DFT results

PbSnSeTe [R-3m], As substituting for Te (next to 6 Pb), 1 in 8 | DFT-r2SCAN | lattice constant a 4.401 Å | lattice constant c 43.29 Å | mean distance from the doped site to its 6 nearest neighbours 3.017 Å | change in volume per atom -2.069 %
AuCuCs2I6 [No. 139] | HISS | calculated smallest direct gap 1.892 eV
Ga5InAsSb5 [No. 3], neutral missing gallium atom (v_Ga) (site 2 of 3), 24-atom cell, from the pure elements | DFT-HSE06 (remark: doubtful: it includes the strain energy of another functional's geometry) | defect formation energy 2.96 eV
pyrite-type GeN2 [Pa-3], Li substituting for Ge, 1 in 8 | DFT-PBEsol | substitution energy 1.89 eV